DFT results

| Compound | Symmetry | System | Method | Remark | Volume change per Te atom (from the pure host) [Å³] |
|---|---|---|---|---|---|
| W | Im-3m | ordered alloy with Te on 1 of 16 W sites, neutral W15Te cell of symmetry Pm-3m | DFT-r2SCAN | good to about 1 Å³ | 3.2 |